According to r²SCAN, HfMg2N4Ti in P2/m (remark: doubtful) has an average electron effective mass of 0.44 m_0. At the r²SCAN level, ScPo in P63/mmc shows a computed VBM–CBM gap of 0.0 eV. According to PET-MAD-S 1.6 (machine-learned potential), RbNa2H3 in Immm (-0.75% uniaxial strain along [001]) has a frequency of the lowest Γ-point optical mode (negative values denote imaginary frequencies) of 80.38 1/cm. At the PET-MAD-S 1.6 (machine-learned potential) level, Hf2N3Sc in Immm shows a bulk elastic modulus of 217 GPa. According to GGA-PBEsol, InSc5 in P-62m has a bulk elastic modulus of 62 GPa. According to DFT-LDA, GeLi2PbS3Se in Cm ((010) biaxial strain, ε = +2%) has an E_strained − E_unstrained of 4.005 meV/atom and an average in-plane normal stress (+ tensile, − compressive) of 1.512 GPa. At the GGA-PBEsol level, AsCa2HgN in P4/mmm (in the unit cell of Ca2HgNSb) (remark: without LO-TO splitting) shows a highest optical phonon frequency at Γ of 402 1/cm. At the evGW@r2SCAN level, ClLaSe in F-43m (remark: doubtful: the result may have an error that comes from the set-up or the analysis) shows a strong optical absorption onset E_onset at 10 μm⁻¹ of 6.389 eV, a reflectance at 589 nm of 12.17 %, an optical constant n at 589 nm of 2.071, an optical constant n at 193 nm of 3.494 and a 193 nm extinction coefficient of 0.198.